According to hybrid DFT (HSE06), Sn3SiO8 (P-4m2) has a formation energy of -1.69 eV per atom.
According to TM, AuZnAg2Rh2Y6Mg6 (No. 174) (remark: doubtful: it includes the strain energy of another functional's geometry) has a formation energy of -0.41 eV per atom.
According to PET-MAD-S 1.6 (machine-learned potential), ZnRh4Zr2Sc (No. 166) has a formation energy of -0.91 eV per atom.
According to DFT (r2SCAN), Al2Tl2Li4SeS7 (No. 1) (remark: doubtful: it includes the strain energy of another functional's geometry) has a formation energy of -1.12 eV per atom.
At the r2SCAN+SOC level, InZr4Sc (No. 65) (remark: doubtful: it includes the strain energy of another functional's geometry) shows a formation energy of -0.20 eV per atom.
At the hybrid DFT (HSE06) level, AgCu4 (P4/nmm) (remark: doubtful: it includes the strain energy of another functional's geometry) shows a formation energy of 0.05 eV per atom.
According to AM05, Hf8Ti (No. 191) has a formation energy of 0.07 eV per atom.
According to DFT (r2SCAN), In2RhMg (No. 63) has a formation energy of -0.40 eV per atom.
According to vdW-DF3-opt1, Pt2TaHfSi2 (No. 31) has a formation energy of -0.90 eV per atom.
According to DFT (LDA), CuKRbAs (No. 40) (remark: doubtful: it includes the strain energy of another functional's geometry) has a formation energy of -0.33 eV per atom.
According to DFT (PBEsol), Co2TiZrGe2 (No. 31) has a formation energy of -0.72 eV per atom.
At the DFT (LDA) level, Ni2Co4Fe (No. 160) (remark: doubtful: it includes the strain energy of another functional's geometry) shows a formation energy of 0.04 eV per atom.
At the MS1 level, ZrNbTiGe2 (Cmmm) (remark: doubtful: it includes the strain energy of another functional's geometry) shows a formation energy of -0.74 eV per atom.
At the PET-MAD-S 1.6 (machine-learned potential) level, Ge5Si (No. 11) shows a formation energy of 0.00 eV per atom.
According to DFT (r2SCAN), ThPtIn (P-62m) has a formation energy of -1.09 eV per atom.
According to MS1, ordered Ba0.8Sr0.2Zn (No. 123) (remark: doubtful: it includes the strain energy of another functional's geometry) has a formation energy of -0.13 eV per atom.
At the hybrid DFT (HSE06) level, Mg3Au2In (P4/mmm) (remark: doubtful: it includes the strain energy of another functional's geometry) shows a formation energy of -0.44 eV per atom.
According to r2SCAN+SOC, Sc4STe5 (C2/m) (remark: doubtful: it includes the strain energy of another functional's geometry) has a formation energy of -1.47 eV per atom.
According to OFR2, SrCa2LaIr (P4/mmm) (remark: doubtful: it includes the strain energy of another functional's geometry) has a formation energy of -0.29 eV per atom.
At the PET-MAD-S 1.6 (machine-learned potential) level, ordered Hf1.5Ti2.5Zn (No. 38) shows a formation energy of -0.06 eV per atom.
According to SevenNet-l3i5 (machine-learned potential), GaAl3Ge4O14 (No. 1) has a formation energy of -2.13 eV per atom.
According to DFT (r2SCAN), MgAg2SiTe3S (Cm) has a formation energy of -0.42 eV per atom.
At the r2SCAN+D3(BJ)-ATM level, Zr4CN3 (No. 164) shows a formation energy of -1.69 eV per atom.
At the AM05 level, MoVSi4 (No. 67) (remark: doubtful: it includes the strain energy of another functional's geometry) shows a formation energy of -0.62 eV per atom.